First-principles data

Mg2Ag7Sn2Bi in Cmmm was studied in r2SCAN, where its bare plasma frequency ωpl equals 5.62 eV, its RMS Fermi velocity equals 8.69 ×10⁵ m/s, its figure of merit ρ0λ equals 14.6 ×10⁻¹⁶ Ω m², its ħω_p,min equals 4.57 eV, its ħω_p (max) equals 6.52 eV and its product of resistivity and electron mean free path along the most favourable axis equals 11.2 ×10⁻¹⁶ Ω m².

YZrRu2 in Fm-3m was studied in r2SCAN, where its bare plasma frequency ωpl equals 5.99 eV, its RMS Fermi velocity equals 7.88 ×10⁵ m/s and its figure of merit ρ0λ equals 11.2 ×10⁻¹⁶ Ω m².

Ge3Ir5La2 in Ibam, no. 72 was studied in r2SCAN, where its bare plasma frequency ωpl equals 2.21 eV, its RMS Fermi velocity equals 2.58 ×10⁵ m/s, its figure of merit ρ0λ equals 28.3 ×10⁻¹⁶ Ω m², its ħω_p,min equals 1.80 eV, its ħω_p (max) equals 2.65 eV and its product of resistivity and electron mean free path along the most favourable axis equals 19.5 ×10⁻¹⁶ Ω m².

AlIn5 in Cm, no. 8 was studied in r2SCAN, where its bare plasma frequency ωpl equals 8.10 eV, its RMS Fermi velocity equals 12.2 ×10⁵ m/s, its figure of merit ρ0λ equals 9.67 ×10⁻¹⁶ Ω m², its ħω_p,min equals 7.21 eV, its ħω_p (max) equals 8.69 eV and its product of resistivity and electron mean free path along the most favourable axis equals 8.77 ×10⁻¹⁶ Ω m².

ErNiGa2 in Cmcm was studied in r2SCAN, where its bare plasma frequency ωpl equals 4.07 eV, its RMS Fermi velocity equals 5.37 ×10⁵ m/s, its figure of merit ρ0λ equals 16.9 ×10⁻¹⁶ Ω m², its ħω_p,min equals 3.30 eV, its ħω_p (max) equals 4.89 eV and its product of resistivity and electron mean free path along the most favourable axis equals 11.8 ×10⁻¹⁶ Ω m².

AgAuZn4 in C2/m, no. 12 was studied in r2SCAN, where its bare plasma frequency ωpl equals 7.97 eV, its RMS Fermi velocity equals 13.1 ×10⁵ m/s, its figure of merit ρ0λ equals 10.7 ×10⁻¹⁶ Ω m², its ħω_p,min equals 6.72 eV, its ħω_p (max) equals 8.69 eV and its product of resistivity and electron mean free path along the most favourable axis equals 9.11 ×10⁻¹⁶ Ω m².

Within r2SCAN, Al5HfMnNi in I4mm, no. 107 is found to have a bare plasma frequency ωpl of 3.37 eV, an RMS Fermi velocity of 3.35 ×10⁵ m/s, a figure of merit ρ0λ of 18.1 ×10⁻¹⁶ Ω m², a ħω_p,min of 2.73 eV, a ħω_p (max) of 3.65 eV and a product of resistivity and electron mean free path along the most favourable axis of 18.0 ×10⁻¹⁶ Ω m².

Fr2KZnF6 in Fm-3m was studied in r2SCAN, where its bare plasma frequency ωpl equals 0.78 eV, its RMS Fermi velocity equals 0.64 ×10⁵ m/s, its figure of merit ρ0λ equals 55.1 ×10⁻¹⁶ Ω m² and its degree of transport spin polarisation equals -100 %.